DFT results

The band of the antisymmetric deformation of CH3 bonded to Si (6 modes per cell) at the reacting site after the step O-H* + SiMe3(NMe2) → O-SiMe3* + HNMe2 on α-quartz SiO2(10-10) with 7.6 vicinal silanols per nm² (simulation cell of 1.3 nm²) was studied in rev-vdW-DF2 (remark: not checked against measurements; the product may have lower forms), where its IR intensity per cell from the dynamic dipole normal to the surface equals 8.7 km/mol. Within DFT (PBEsol), the band of the Si-Cl stretch of Cl bonded to Si (2 modes per cell) at the reacting site after the step SiH2Cl2(g) → SiH2Cl* + Cl* (at the two atoms of one dimer (bare Si and bare Si)) on Si(001)-(2×1):H surface (termination intact outside the sites involved) (simulation cell of 2.4 nm²) (remark: not checked against measurements; the product may have lower forms) is found to have an IR intensity per cell from the dynamic dipole normal to the surface of 33 km/mol. Within DFT (PBEsol), the band of the wag of NH2 bonded to Hf and Si (mixed with the skeletal bend at Si bonded to four N; the lower in wavenumber of 2 such; one mode per cell) at the reacting site before the step N-H* + N-Hf(NH2)3* → (N)2Hf(NH2)2* + NH3 (earlier: HfCl4 binds at N-H and loses Cl as HCl, then NH3 replaces the grafted group's Cl with NH2, releasing HCl (three times)) on β-Si3N4(0001) with 6.0 NH2 and 6.0 NH per nm² (1.5 nm² cell) (remark: not checked against measurements; less sure, as it couples to atoms that were held) is found to have an IR intensity per cell from the dynamic dipole normal to the surface of 3.2 km/mol.